Relaxed structures from a DFT study of a Ga vacancy near the interface of SiO2 on the polar faces of Al0.25Ga0.75N

They can include metastable forms and reference structures, such as a clean host or a free molecule. Learned potentials proposed many of the starting structures, and made any amorphous part.

A periodic cell (Al20Ga58H6N75O73Si33, charge +2, net moment 1 μB), relaxed in r2SCAN:
265
Lattice="11.4786 0 0 -0.4415 11.4701 0 0.8757 -0.6175 24.9292" pbc="T T T"
N 8.627 7.17 0.475
N 5.628 7.799 0.467
N 9.435 4.124 0.627
N 6.254 4.904 0.68
N 0.207 6.461 0.654
N 7.237 1.881 0.796
N 1.079 3.383 0.816
N 3.282 5.825 0.8
N 10.806 9.554 0.835
N 7.825 10.317 0.817
N 4.647 10.811 0.813
N 1.928 0.401 0.914
N 10.436 1.09 0.886
N 4.147 2.739 0.915
N 4.136 9.816 0.893
Ga 8.081 5.401 1.231
Ga 11.183 4.705 1.315
Ga 10.352 7.699 1.285
Ga 7.213 8.468 1.289
Ga 9.077 2.382 1.373
Ga 2.799 4.059 1.439
Al 5.064 6.259 1.371
Al 1.088 10.018 1.35
Ga 7.043 0.13 1.476
Al 0.607 1.66 1.477
Ga 5.946 3.195 1.469
Ga 1.871 7.09 1.477
Al 9.546 10.826 1.452
Ga 3.54 1.103 1.573
N 8.068 5.444 3.206
N 10.313 7.717 3.236
N 7.188 8.48 3.235
N 1.124 9.996 3.248
N 6.801 0.094 3.327
N 0.659 1.649 3.325
N 9.002 2.39 3.308
N 11.199 4.69 3.258
N 5.047 6.23 3.269
N 9.468 10.788 3.308
N 3.754 0.885 3.393
N 5.945 3.217 3.374
N 2.844 4.01 3.359
N 1.976 6.999 3.393
N 4.138 9.227 3.46
Ga 9.423 4.202 3.924
Al 6.354 4.995 3.928
Ga 8.537 7.22 3.906
Al 5.437 8.011 3.915
Ga 10.806 9.495 3.917
Ga 1.943 0.321 3.973
Ga 10.348 1.119 3.959
Ga 7.24 1.899 4.001
Ga 4.174 2.71 4.023
Ga 1.06 3.447 3.975
Al 3.314 5.758 3.962
Ga 0.166 6.465 3.958
Al 2.436 8.775 3.965
Ga 7.696 10.242 3.963
Ga 4.596 10.969 3.996
N 6.359 4.966 5.818
N 3.27 5.755 5.848
N 5.468 8.006 5.832
N 10.792 9.514 5.844
N 1.959 0.346 5.88
N 10.344 1.114 5.877
N 7.221 1.845 5.914
N 4.146 2.667 5.927
N 1.021 3.449 5.893
N 9.47 4.208 5.864
N 0.198 6.44 5.897
N 8.553 7.242 5.852
N 2.402 8.739 5.888
N 7.647 10.308 5.895
N 4.632 11.036 5.942
Al 6.795 0.093 6.532
Ga 3.73 0.85 6.536
Ga 0.636 1.632 6.525
Ga 9.01 2.401 6.493
Ga 5.935 3.198 6.54
Ga 2.802 3.971 6.511
Al 11.202 4.689 6.498
Ga 8.109 5.461 6.543
Al 1.95 6.979 6.47
Ga 10.322 7.742 6.507
Ga 7.206 8.495 6.548
Al 4.171 9.25 6.465
Ga 1.073 10.027 6.523
Ga 9.454 10.783 6.495
Ga 5.052 6.243 6.553
N 6.793 0.11 8.416
N 9.002 2.385 8.402
N 2.828 3.917 8.43
N 11.202 4.66 8.372
N 1.95 6.947 8.359
N 10.301 7.77 8.442
N 4.209 9.23 8.386
N 9.464 10.769 8.418
N 3.693 0.89 8.474
N 0.669 1.581 8.453
N 5.892 3.228 8.479
N 8.061 5.44 8.49
N 5.088 6.238 8.534
N 7.168 8.48 8.5
N 1.084 10.098 8.468
Ga 2.408 8.755 8.936
Ga 10.33 1.102 9.024
Al 4.138 2.679 8.986
Ga 0.14 6.458 8.987
Ga 7.686 10.281 9.05
Al 1.977 0.371 9.098
Ga 7.236 1.907 9.07
Ga 1.051 3.391 9.093
Ga 9.438 4.163 9.066
Ga 3.299 5.683 9.079
Ga 10.799 9.536 9.128
Ga 4.585 11.038 9.059
Al 6.347 4.953 9.181
Ga 8.542 7.235 9.15
Al 5.447 8.007 9.183
N 4.102 2.733 10.814
N 10.319 1.117 10.922
N 0.172 6.482 10.908
N 2.382 8.68 10.858
N 2.01 0.388 11.041
N 7.276 1.914 11.012
N 1.011 3.305 11.032
N 9.451 4.1 10.972
N 7.717 10.288 10.961
N 4.55 11.022 11.044
N 6.333 4.935 11.14
N 3.224 5.721 11.057
N 8.559 7.235 11.085
N 10.846 9.573 11.118
Al 1.895 6.953 11.216
N 5.365 8.073 11.172
Ga 3.824 1.003 11.54
Ga 6.81 0.109 11.555
Al 0.569 1.533 11.615
Al 9.039 2.366 11.607
Ga 5.84 3.084 11.61
Ga 11.216 4.669 11.572
Ga 1.203 10.04 11.608
Ga 9.455 10.827 11.589
Ga 2.768 3.894 11.701
Ga 8.179 5.404 11.711
Ga 7.237 8.532 11.718
Al 3.962 9.326 11.665
Ga 10.351 7.735 11.791
Ga 4.988 6.217 11.851
O 5.091 1.975 13.048
O 2.657 9.7 13.095
O 11.721 0.933 13.225
H 2.819 3.806 13.22
O 6.946 -0.081 13.325
O 9.321 2.122 13.298
O 11.394 5.132 13.313
H 10.556 7.849 13.304
O 8.695 5.237 13.428
O 7.541 8.894 13.487
O 4.958 6.066 13.684
O 9.089 11.023 13.786
Si 10.304 1.066 14.007
Si 7.505 10.388 14.068
Si 10.087 5.224 14.237
Si 5.21 2.284 14.652
O 3.253 7.704 14.75
Si 2.97 9.281 14.676
O 6.381 3.425 14.801
O 4.351 10.078 14.865
Si 4.134 6.361 15.038
O 3.729 2.701 15.148
O 10.08 6.542 15.222
O 10.158 3.992 15.279
O 3.008 5.219 15.345
O 10.635 1.443 15.544
O 5.645 1.038 15.564
O 6.886 10.438 15.582
O 1.163 3.228 15.739
O 1.787 9.616 15.728
Si 5.346 10.929 15.806
Si 2.703 3.716 15.868
O 7.74 5.546 15.948
Si 11.076 2.94 16.054
Si 7.119 4.032 16.117
Si 8.915 6.639 16.317
O 5.05 6.563 16.409
O 8.521 8.222 16.525
O 10.768 9.653 16.529
O 8.132 2.96 16.795
Si 0.822 9.413 17.019
O 5.928 4.228 17.208
Si 9.36 9.376 17.296
O 4.769 10.628 17.287
O 3.025 3.672 17.442
O 10.636 3.041 17.626
O 8.526 10.737 17.622
Si 5.583 5.723 17.725
O 0.947 7.933 17.723
O 9.447 6.183 17.786
Si 9.083 2.936 18.119
O 1.224 10.557 18.124
O 6.904 6.238 18.58
Si 5.267 -0.29 18.787
Si 3.091 4.583 18.75
O 1.781 5.544 18.813
O 4.374 5.576 18.79
O 9.8 8.898 18.794
Si 8.381 0.049 18.926
O 8.928 1.553 18.943
Si 8.43 5.747 18.966
O 6.796 0.092 19.052
O 4.369 1.032 19.057
O 8.59 4.136 19.112
Si 1.326 7.072 19.056
Si 1.451 -0.335 19.626
O 2.599 7.856 19.696
O 4.363 9.915 19.723
O 1.919 1.192 19.851
O 3.238 3.467 19.921
Si 3.388 1.866 20.059
O 11.597 6.954 20.149
Si 9.811 9.823 20.124
O 10.954 10.96 20.087
O 8.943 6.446 20.342
O 8.409 10.64 20.252
Si 3.108 9.186 20.418
O 1.9 10.227 20.638
Si 10.249 7.139 20.999
O 10.002 8.724 21.278
O 4.014 1.688 21.554
O 6.027 -0.005 21.8
O 3.549 8.764 21.932
Ga 6.304 9.973 22.413
Si 5.194 1.186 22.512
O 10.334 6.525 22.55
O 6.091 8.221 22.736
O 1.404 7.333 22.949
O 6.024 2.426 23.199
O 8.815 3.761 23.25
O 11.52 4.244 23.25
O 7.779 6.07 23.247
Si 2.751 8.146 23.179
O 10.474 1.813 23.329
O 2.821 4.795 23.326
O 1.744 0.346 23.357
O 5.513 5.539 23.376
O 10.272 10.317 23.549
O 7.564 10.644 23.506
Ga 1.15 5.609 23.595
O 8.69 8.278 23.553
O 4.399 0.323 23.733
Si 10.288 3.347 23.734
Ga 7.072 3.957 23.674
Si 9.207 6.757 23.675
Si 6.446 6.967 23.689
Ga 11.474 0.453 23.846
Si 3.998 5.568 24.032
Si 8.841 9.807 23.989
Si 2.961 -0.325 24.102
O 3.748 7.2 24.062
O 2.521 9.465 24.179
H 8.095 1.223 24.702
H 1.998 2.79 24.721
H 11.641 8.983 24.742
H 5.084 2.114 24.823

A periodic cell (Al20Ga58H6N75O73Si33, charge +1), relaxed in r2SCAN:
265
Lattice="11.4786 0 0 -0.4415 11.4701 0 0.8757 -0.6175 24.9292" pbc="T T T"
N 8.64 7.157 0.472
N 5.645 7.782 0.477
N 9.43 4.113 0.639
N 6.25 4.887 0.701
N 0.228 6.452 0.674
N 4.816 10.43 0.657
N 7.212 1.851 0.798
N 1.077 3.37 0.834
N 3.281 5.864 0.822
N 7.875 10.299 0.809
N 1.885 0.346 0.906
N 10.42 1.088 0.892
N 4.114 2.731 0.944
N 10.841 9.549 0.859
Ga 8.079 5.395 1.23
N 3.842 10.325 1.197
Ga 11.194 4.716 1.32
Ga 10.379 7.693 1.276
Ga 7.226 8.456 1.277
Ga 9.064 2.374 1.375
Ga 2.78 4.107 1.446
Al 5.059 6.262 1.379
Al 1.183 9.884 1.402
Ga 7.071 0.083 1.459
Al 0.598 1.637 1.474
Ga 5.922 3.175 1.471
Ga 1.906 7.345 1.463
Al 9.584 10.811 1.456
Ga 3.451 1.105 1.6
N 8.065 5.443 3.211
N 10.315 7.718 3.242
N 7.188 8.479 3.234
N 6.791 0.085 3.312
N 0.653 1.649 3.33
N 8.992 2.387 3.313
N 11.193 4.687 3.269
N 5.046 6.233 3.284
N 1.119 10.008 3.317
N 9.466 10.787 3.317
N 3.733 0.898 3.416
N 5.937 3.214 3.38
N 2.837 4.017 3.372
N 1.976 6.997 3.429
N 4.131 9.235 3.517
Ga 9.42 4.203 3.919
Al 6.349 4.995 3.924
Ga 0.186 6.467 3.945
Ga 8.543 7.221 3.897
Al 5.438 8.011 3.914
Ga 10.809 9.494 3.924
Ga 1.927 0.319 3.996
Ga 10.343 1.118 3.955
Ga 7.231 1.893 3.99
Ga 4.161 2.719 4.024
Ga 1.054 3.449 3.97
Al 3.297 5.771 3.961
Al 2.423 8.766 3.99
Ga 7.693 10.238 3.956
Ga 4.584 10.984 4
N 6.359 4.965 5.82
N 5.47 8.005 5.839
N 1.953 0.355 5.906
N 10.34 1.116 5.88
N 7.217 1.843 5.911
N 4.144 2.672 5.935
N 1.017 3.451 5.897
N 9.465 4.207 5.867
N 3.273 5.755 5.861
N 0.192 6.439 5.906
N 8.55 7.242 5.853
N 2.398 8.742 5.921
N 10.783 9.515 5.859
N 7.642 10.31 5.895
N 4.63 11.047 5.954
Al 6.792 0.096 6.529
Ga 3.726 0.857 6.538
Ga 0.629 1.639 6.526
Ga 9.005 2.402 6.485
Ga 5.932 3.199 6.534
Ga 2.799 3.975 6.508
Al 11.198 4.692 6.493
Ga 8.107 5.462 6.536
Ga 5.05 6.242 6.548
Al 1.946 6.977 6.465
Ga 10.32 7.739 6.501
Ga 7.207 8.495 6.542
Al 4.171 9.254 6.455
Ga 1.065 10.03 6.524
Ga 9.449 10.784 6.49
N 6.792 0.113 8.417
N 8.998 2.388 8.4
N 2.825 3.918 8.433
N 11.198 4.66 8.373
N 1.947 6.946 8.367
N 10.296 7.771 8.444
N 4.211 9.234 8.386
N 9.459 10.774 8.421
N 3.69 0.894 8.482
N 0.663 1.586 8.46
N 5.891 3.23 8.479
N 8.059 5.442 8.49
N 5.088 6.24 8.537
N 7.167 8.482 8.501
N 1.079 10.102 8.475
Ga 2.408 8.758 8.92
Ga 10.326 1.107 9.019
Al 4.136 2.682 8.981
Ga 0.135 6.459 8.978
Ga 7.683 10.283 9.043
Ga 4.584 11.04 9.05
Al 1.971 0.374 9.091
Ga 7.234 1.911 9.063
Ga 1.048 3.395 9.089
Ga 9.435 4.165 9.06
Ga 3.3 5.684 9.072
Ga 8.54 7.236 9.144
Ga 10.795 9.536 9.118
Al 6.345 4.955 9.176
Al 5.446 8.009 9.176
N 4.101 2.737 10.813
N 2.382 8.684 10.848
N 10.317 1.121 10.921
N 0.169 6.485 10.903
N 2.004 0.39 11.038
N 7.276 1.917 11.008
N 1.01 3.31 11.032
N 9.449 4.103 10.971
N 7.714 10.291 10.958
N 4.549 11.024 11.042
N 6.332 4.939 11.139
N 3.224 5.723 11.056
N 8.557 7.237 11.083
N 10.842 9.574 11.114
Al 1.894 6.957 11.191
N 5.364 8.076 11.171
Ga 6.808 0.114 11.548
Ga 3.817 1.002 11.518
Al 0.567 1.539 11.61
Al 9.037 2.369 11.603
Ga 5.84 3.088 11.603
Ga 11.216 4.675 11.566
Ga 1.2 10.038 11.59
Ga 9.454 10.83 11.574
Ga 2.767 3.899 11.698
Ga 8.178 5.407 11.706
Ga 7.237 8.535 11.712
Al 3.96 9.327 11.656
Ga 4.986 6.221 11.847
Ga 10.35 7.737 11.783
O 5.105 1.992 13.045
O 2.664 9.693 13.088
O 11.722 0.951 13.225
H 2.82 3.811 13.217
O 6.951 -0.076 13.318
O 9.317 2.129 13.297
O 11.396 5.138 13.308
H 10.555 7.851 13.297
O 8.697 5.246 13.425
O 7.549 8.899 13.481
O 4.958 6.078 13.684
O 9.094 11.031 13.787
Si 10.305 1.076 14.004
Si 7.512 10.394 14.059
Si 10.089 5.235 14.231
Si 5.222 2.303 14.644
Si 2.976 9.294 14.671
O 6.386 3.449 14.797
O 3.267 7.72 14.77
O 4.348 10.107 14.857
Si 4.14 6.369 15.042
O 3.739 2.711 15.142
O 10.083 6.553 15.216
O 10.165 4.005 15.275
O 3.012 5.228 15.346
O 10.637 1.456 15.54
O 5.669 1.059 15.553
O 6.891 10.443 15.571
O 1.17 3.235 15.735
O 1.783 9.627 15.713
Si 5.357 10.949 15.792
Si 2.711 3.723 15.865
O 7.742 5.562 15.943
Si 11.082 2.951 16.049
Si 7.126 4.048 16.115
Si 8.919 6.653 16.312
O 5.056 6.564 16.414
O 8.527 8.236 16.517
O 10.766 9.681 16.51
O 8.143 2.976 16.785
Si 0.816 9.411 17.002
O 5.939 4.234 17.211
Si 9.363 9.396 17.285
O 4.788 10.655 17.272
O 3.039 3.67 17.437
O 10.645 3.057 17.62
O 8.525 10.754 17.608
Si 5.585 5.726 17.732
O 0.906 7.911 17.667
O 9.449 6.194 17.778
Si 9.092 2.949 18.113
O 1.236 10.531 18.123
O 6.907 6.246 18.58
Si 3.089 4.581 18.748
Si 5.283 -0.272 18.777
O 1.778 5.54 18.782
O 4.375 5.572 18.793
O 9.812 8.916 18.777
Si 8.394 0.06 18.923
O 8.939 1.566 18.932
O 4.391 1.056 19.041
Si 8.436 5.76 18.964
Si 1.313 7.071 19.01
O 6.81 0.106 19.056
O 8.596 4.148 19.103
Si 1.476 -0.353 19.628
O 2.598 7.88 19.579
O 4.368 9.925 19.682
O 1.946 1.175 19.842
O 3.231 3.465 19.918
Si 3.407 1.864 20.062
O 11.601 6.96 20.12
Si 9.83 9.83 20.117
O 10.977 10.961 20.081
O 8.435 10.657 20.238
O 8.954 6.459 20.332
Si 3.128 9.166 20.367
O 1.924 10.206 20.634
Si 10.266 7.14 20.998
O 10.023 8.727 21.262
O 4.041 1.681 21.546
O 6.015 -0.04 21.842
O 3.593 8.658 21.83
Si 5.196 1.175 22.54
O 10.343 6.518 22.535
Ga 6.319 9.963 22.484
O 6.128 8.206 22.746
O 1.439 7.287 22.917
Si 2.781 8.122 23.111
O 6.036 2.413 23.209
O 7.793 6.075 23.239
O 10.462 1.813 23.333
O 8.807 3.761 23.265
O 11.515 4.247 23.264
O 1.752 0.413 23.366
O 2.843 4.762 23.356
O 5.542 5.495 23.398
O 8.736 8.277 23.541
O 10.329 10.312 23.537
O 7.644 10.658 23.474
Ga 1.177 5.591 23.641
Si 10.283 3.348 23.748
Ga 7.058 3.961 23.691
Si 9.222 6.748 23.673
Si 6.454 6.949 23.712
O 4.386 0.347 23.761
Ga 11.482 0.467 23.854
O 3.814 7.192 23.965
O 2.527 9.487 24.008
Si 8.899 9.8 23.982
Si 2.943 -0.335 24.092
Si 4.013 5.561 24.052
H 8.079 1.206 24.703
H 2.002 2.778 24.739
H 11.706 8.986 24.766
H 5.035 2.095 24.853

A periodic cell (Al20Ga58H6N75O73Si33, charge -3), relaxed in r2SCAN:
265
Lattice="11.4786 0 0 -0.4415 11.4701 0 0.8757 -0.6175 24.9292" pbc="T T T"
N 8.537 7.219 0.538
Si 4.212 9.224 0.596
N 9.443 4.106 0.694
N 0.23 6.462 0.705
N 6.243 4.945 0.793
N 3.304 5.702 0.78
N 4.636 10.97 0.845
N 1.925 0.274 0.879
N 10.423 1.05 0.934
N 7.246 1.865 0.888
N 1.076 3.321 0.856
N 10.875 9.521 0.91
N 7.799 10.286 0.891
N 4.158 2.618 0.973
Ga 8.058 5.407 1.241
N 5.352 8.064 1.195
Ga 11.209 4.682 1.323
Ga 10.33 7.68 1.278
N 2.642 8.854 1.28
Ga 6.804 0.043 1.419
Ga 3.771 0.771 1.406
Al 0.657 1.566 1.448
Ga 9.055 2.341 1.409
Ga 2.841 3.941 1.437
Al 5.02 6.253 1.417
Ga 2.014 7.045 1.397
Ga 7.182 8.49 1.377
Ga 5.936 3.186 1.471
Al 1.197 9.963 1.468
Al 9.527 10.775 1.452
N 0.659 1.608 3.328
N 11.203 4.657 3.29
N 8.073 5.417 3.264
N 10.323 7.682 3.272
N 9.466 10.759 3.338
N 6.833 0.08 3.371
N 3.728 0.849 3.37
N 9.019 2.369 3.362
N 5.944 3.173 3.419
N 2.836 3.96 3.391
N 5.021 6.148 3.356
N 1.981 6.929 3.391
N 7.251 8.46 3.352
N 1.073 9.989 3.366
Al 5.474 7.95 3.838
Al 2.42 8.73 3.843
Ga 10.358 1.082 3.935
Ga 1.061 3.402 3.944
Ga 9.427 4.18 3.919
Al 6.346 4.942 3.934
Ga 0.198 6.435 3.93
Ga 8.559 7.184 3.931
Ga 10.786 9.468 3.929
Ga 1.968 0.307 3.957
Ga 7.248 1.86 3.985
Ga 4.157 2.64 3.97
Al 3.296 5.706 3.971
N 4.17 9.232 3.975
Ga 7.691 10.24 3.967
Ga 4.62 11.047 3.976
N 5.531 7.9 5.84
N 1.955 0.323 5.902
N 10.341 1.079 5.891
N 7.233 1.821 5.939
N 4.14 2.636 5.933
N 1.015 3.41 5.899
N 9.474 4.175 5.89
N 6.371 4.91 5.851
N 3.261 5.71 5.886
N 0.194 6.391 5.919
N 8.57 7.192 5.9
N 2.329 8.668 5.894
N 10.76 9.479 5.881
N 7.643 10.28 5.939
N 4.642 11.076 5.984
Al 4.169 9.21 6.054
Al 6.796 0.074 6.52
Ga 3.724 0.829 6.521
Ga 0.631 1.6 6.493
Ga 9.01 2.374 6.469
Ga 5.928 3.151 6.512
Ga 2.799 3.925 6.483
Al 11.201 4.649 6.481
Ga 8.11 5.42 6.536
Ga 5.059 6.196 6.525
Al 1.938 6.937 6.456
Ga 10.329 7.696 6.488
Ga 7.211 8.454 6.522
Ga 1.065 9.985 6.46
Ga 9.44 10.753 6.483
N 4.221 9.189 8.321
N 6.798 0.09 8.425
N 0.652 1.56 8.448
N 8.995 2.365 8.404
N 2.82 3.874 8.435
N 11.196 4.618 8.381
N 1.945 6.9 8.388
N 10.293 7.729 8.446
N 1.072 10.063 8.44
N 9.458 10.746 8.437
N 3.677 0.86 8.504
N 5.883 3.197 8.488
N 8.059 5.407 8.513
N 5.09 6.197 8.542
N 7.173 8.448 8.507
Ga 2.44 8.741 8.826
Al 1.942 0.328 9.031
Ga 10.321 1.089 8.986
Ga 7.228 1.884 9.047
Al 4.136 2.649 8.967
Ga 3.313 5.637 9.042
Ga 0.125 6.418 8.952
Ga 7.669 10.248 9.013
Ga 4.583 10.966 8.954
Ga 1.048 3.358 9.08
Ga 9.431 4.135 9.061
Ga 8.532 7.207 9.133
Al 5.435 7.984 9.113
Ga 10.804 9.493 9.062
Al 6.342 4.922 9.167
N 4.095 2.693 10.82
N 2.382 8.662 10.788
N 10.305 1.107 10.904
N 0.163 6.455 10.887
N 7.697 10.269 10.947
N 1.947 0.339 10.991
N 7.273 1.896 10.998
N 1.002 3.274 11.045
N 9.446 4.081 10.988
N 3.226 5.685 11.048
N 4.543 10.983 11.011
N 6.327 4.919 11.142
Al 1.901 6.931 11.075
N 8.55 7.221 11.085
N 10.836 9.534 11.077
N 5.363 8.052 11.155
Ga 3.755 0.919 11.323
Ga 9.454 10.799 11.437
Ga 6.79 0.098 11.528
Ga 1.19 9.982 11.534
Al 0.545 1.5 11.607
Al 9.024 2.342 11.6
Ga 5.844 3.071 11.608
Ga 11.216 4.656 11.565
Al 3.95 9.287 11.604
Ga 2.766 3.866 11.697
Ga 8.17 5.392 11.699
Ga 7.226 8.52 11.711
Ga 4.982 6.211 11.826
Ga 10.348 7.707 11.757
O 5.214 2.148 13.113
O 2.629 9.637 13.054
O 11.684 0.895 13.22
H 2.807 3.792 13.221
O 6.944 -0.062 13.303
O 9.314 2.112 13.297
O 11.382 5.178 13.299
H 10.557 7.855 13.268
O 8.686 5.304 13.433
O 7.521 8.917 13.484
O 4.965 6.155 13.681
Si 10.282 1.057 14.034
O 9.043 11.044 13.975
Si 7.474 10.408 14.086
Si 10.082 5.301 14.227
Si 5.284 2.449 14.687
Si 2.952 9.396 14.663
O 4.19 10.407 14.821
O 6.402 3.629 14.867
O 3.415 7.876 14.862
Si 4.184 6.46 15.055
O 3.791 2.833 15.198
O 10.093 6.618 15.218
O 10.172 4.07 15.266
O 3.004 5.352 15.308
O 10.679 1.531 15.537
O 5.764 1.206 15.593
O 6.766 10.429 15.563
O 1.194 3.328 15.7
O 1.731 9.652 15.693
Si 5.735 -0.389 15.791
Si 2.725 3.849 15.856
Si 11.108 3.029 16.03
O 7.752 5.696 15.979
Si 7.152 4.186 16.18
Si 8.941 6.777 16.326
O 5.087 6.591 16.438
O 8.552 8.363 16.48
O 10.761 9.828 16.51
O 8.195 3.112 16.785
Si 0.79 9.471 17.014
O 5.992 4.317 17.314
Si 9.351 9.543 17.271
O 4.721 10.764 17.259
O 3.009 3.851 17.43
O 8.493 10.897 17.543
O 10.691 3.163 17.606
O 0.784 7.953 17.64
Si 5.592 5.808 17.802
O 9.455 6.344 17.799
Si 9.137 3.084 18.115
O 1.267 10.558 18.14
O 6.915 6.359 18.618
Si 5.271 -0.19 18.782
Si 3.051 4.699 18.786
O 4.352 5.677 18.827
O 9.772 9.062 18.761
Si 8.384 0.196 18.886
O 8.946 1.698 18.897
O 1.73 5.646 18.85
O 6.8 0.231 18.988
O 4.39 1.149 19.026
Si 8.459 5.901 19.006
Si 1.242 7.188 19.029
O 8.652 4.285 19.097
O 2.561 8.037 19.405
O 4.379 9.988 19.648
Si 1.532 -0.318 19.66
O 1.97 1.224 19.828
O 3.191 3.538 19.897
O 11.468 -0.444 20.079
Si 3.415 1.94 20.079
Si 9.811 9.971 20.113
O 11.559 7.142 20.166
O 8.47 10.854 20.183
O 8.967 6.591 20.358
Si 3.172 9.185 20.353
O 1.994 10.258 20.66
Si 10.228 7.306 21.106
O 9.944 8.894 21.268
O 4.062 1.776 21.531
O 3.615 8.437 21.689
O 5.911 -0.116 22
Si 5.147 1.182 22.582
O 10.231 6.795 22.637
O 1.437 7.183 22.811
Si 2.842 7.953 23.034
O 5.353 4.763 23.212
O 10.839 1.924 23.302
O 11.175 4.508 23.287
O 7.851 5.733 23.304
O 1.636 0.219 23.351
O 6.056 2.234 23.355
O 8.662 3.25 23.453
O 2.647 4.483 23.478
Ga 5.856 10.348 23.476
Ga 1.134 5.554 23.642
O 8.355 8.255 23.59
O 10.205 10.207 23.64
O 7.612 10.785 23.597
O 4.217 0.358 23.722
Ga 7.016 4.085 23.686
Si 8.964 6.747 23.697
Si 10.22 3.318 23.792
O 3.717 6.816 23.792
O 2.485 9.382 23.795
Ga 11.4 0.368 23.9
Si 4.023 5.21 23.919
O 5.22 8.729 23.877
Si 2.869 -0.475 24.053
Si 8.73 9.748 24.053
H 8.083 1.278 24.792
H 2.019 2.766 24.762
H 11.749 8.954 24.815
H 5.167 2.059 24.877
